First-principles data

formula; space group; functional; energy separation between the two highest valence bands [eV]
Fr3K2H5; C2/m, #12; r2SCAN+rVV10; 0.51
ordered Mg2.5Zn0.5N2; Pmmn, #59; r2SCAN; 0.00
barium hydrogen sulfide; Pnma, #62; r2SCAN; 0.00
KH3As4O12; P1, #1; r2SCAN; 0.02
RbBi2Cl7; Cmmm, #65; r2SCAN+rVV10; 0.38
Ba3Rh(CN)3; P63/m; r2SCAN; 0.00
KScSe2; R-3m, #166; r2SCAN+rVV10; 0.00
TlAgMgSe2; Cmme, #67; r2SCAN+rVV10; 0.55
CaAlF5; P212121; r2SCAN; 0.00
CaMgIn4S8; R3m, #160; r2SCAN; 0.05
SrZn(SO4)2; R-3, #148; r2SCAN; 0.00
YZnPS; R-3m, #166; r2SCAN+rVV10; 0.00